First-principles data

[DFT-r2SCAN] m-hafnium dioxide, interstitial O paired with interstitial O, most stable configuration of each charge state (remark: not checked against measurements): lowest principal value of the elastic dipole tensor for q = +2, EF = E_VBM (positive = expansive) = 4.8 eV, second-largest principal value of the elastic dipole tensor Pij at q = +2 with the Fermi level at the valence band edge (positive sign for expansion) = 13.3 eV, elastic dipole tensor, max. principal value (q = +2, EF at VBM, > 0 for expansion) = 16.6 eV
[DFT-r2SCAN] 3C-silicon carbide, O on the C site paired with a C vacancy, most stable configuration of each charge state (remark: not checked against measurements): lowest principal value of the elastic dipole tensor for q = +1, EF = E_VBM (positive = expansive) = -25.6 eV, second-largest principal value of the elastic dipole tensor Pij at q = +1 with the Fermi level at the valence band edge (positive sign for expansion) = -1.3 eV, elastic dipole tensor, max. principal value (q = +1, EF at VBM, > 0 for expansion) = 17.7 eV
[DFT-HSE06] alpha-aluminium oxide [#167], O vacancy, most stable configuration of each charge state (remark: the supercell may bias an open shell's anisotropy; not checked against measurements): lowest principal value of the elastic dipole tensor for q = +1, EF = E_VBM (positive = expansive) = -2.4 eV, second-largest principal value of the elastic dipole tensor Pij at q = +1 with the Fermi level at the valence band edge (positive sign for expansion) = -0.7 eV, elastic dipole tensor, max. principal value (q = +1, EF at VBM, > 0 for expansion) = 6.4 eV
[DFT-r2SCAN] aluminum nitride (AlN), Ge on the Al site paired with a N vacancy, most stable configuration of each charge state (remark: not checked against measurements): lowest principal value of the elastic dipole tensor for q = +1, EF = E_VBM (positive = expansive) = -4.7 eV, second-largest principal value of the elastic dipole tensor Pij at q = +1 with the Fermi level at the valence band edge (positive sign for expansion) = 0.8 eV, elastic dipole tensor, max. principal value (q = +1, EF at VBM, > 0 for expansion) = 7.7 eV
[DFT-r2SCAN] gallium(III) nitride (GaN), P on the Ga site, most stable configuration of each charge state (remark: not checked against measurements): lowest principal value of the elastic dipole tensor for q = +2, EF = E_VBM (positive = expansive) = -9.6 eV, second-largest principal value of the elastic dipole tensor Pij at q = +2 with the Fermi level at the valence band edge (positive sign for expansion) = -3.7 eV, elastic dipole tensor, max. principal value (q = +2, EF at VBM, > 0 for expansion) = -3.7 eV
[DFT-r2SCAN] silicon (Si), As on a lattice site paired with Zn on a lattice site, most stable configuration of each charge state: P_min (q = 0), lowest principal value of the elastic dipole tensor Pij (P > 0 for expansion) = -2.5 eV, intermediate eigenvalue of the elastic dipole tensor in charge state 0 (positive for lattice expansion) = 4.5 eV, largest principal value of the elastic dipole tensor in charge state 0 (positive for lattice expansion) = 4.6 eV
[DFT-HSE06] beta-silicon nitride [#176], Rh interstitial, most stable configuration of each charge state (remark: not checked against measurements): lowest principal value of the elastic dipole tensor for q = -1, EF = E_VBM (positive = expansive) = -0.9 eV, second-largest principal value of the elastic dipole tensor Pij at q = -1 with the Fermi level at the valence band edge (positive sign for expansion) = 0.9 eV, elastic dipole tensor, max. principal value (q = -1, EF at VBM, > 0 for expansion) = 13.0 eV
[DD-r²SCAN] IGZO (InGaZnO4) [#10], In vacancy paired with the H interstitial, cation-ordered structure, lowest-energy configuration for each charge state (remark: not checked against measurements): lowest principal value of the elastic dipole tensor for q = -2, EF = E_VBM (positive = expansive) = -2.4 eV, second-largest principal value of the elastic dipole tensor Pij at q = -2 with the Fermi level at the valence band edge (positive sign for expansion) = 1.0 eV, elastic dipole tensor, max. principal value (q = -2, EF at VBM, > 0 for expansion) = 2.6 eV
[DFT-r2SCAN] c-indium sesquioxide, La on the In site paired with an In vacancy, minimum-energy geometry along the jump path (remark: a rival form or path lies close; not checked against measurements): lowest principal value of the elastic dipole tensor for q = -3, EF = E_VBM (positive = expansive) = 14.8 eV, second-largest principal value of the elastic dipole tensor Pij at q = -3 with the Fermi level at the valence band edge (positive sign for expansion) = 22.6 eV, elastic dipole tensor, max. principal value (q = -3, EF at VBM, > 0 for expansion) = 25.0 eV
[DFT-r2SCAN] m-zirconium oxide, Cu on the Zr site, most stable configuration of each charge state (remark: not checked against measurements): lowest principal value of the elastic dipole tensor for q = -3, EF = E_VBM (positive = expansive) = 4.5 eV, second-largest principal value of the elastic dipole tensor Pij at q = -3 with the Fermi level at the valence band edge (positive sign for expansion) = 6.0 eV, elastic dipole tensor, max. principal value (q = -3, EF at VBM, > 0 for expansion) = 17.5 eV
[DFT-r2SCAN] alpha-quartz SiO2 [P3221], N on O's site next to a vacancy of O, in the lowest form on its migration path (remark: a rival form or path lies close; not checked against measurements): lowest principal value of the elastic dipole tensor for q = -1, EF = E_VBM (positive = expansive) = -5.5 eV, second-largest principal value of the elastic dipole tensor Pij at q = -1 with the Fermi level at the valence band edge (positive sign for expansion) = 0.5 eV, elastic dipole tensor, max. principal value (q = -1, EF at VBM, > 0 for expansion) = 3.4 eV
[HSEsol] C [Fd-3m], vacancy of C next to interstitial H, in its lowest form at each charge: P_min (q = 0), lowest principal value of the elastic dipole tensor Pij (P > 0 for expansion) = 0.8 eV, intermediate eigenvalue of the elastic dipole tensor in charge state 0 (positive for lattice expansion) = 7.4 eV, largest principal value of the elastic dipole tensor in charge state 0 (positive for lattice expansion) = 12.2 eV